Computed values

NH2 on the bare tungsten (110) surface, 0.88 intact molecules per nm²
functional: vdW-DF2
remark: at best metastable, as a reacted form is lower in r2SCAN+rVV10
shortest bond length between an N atom of the adsorbate and an W atom of the surface: 2.23 angstrom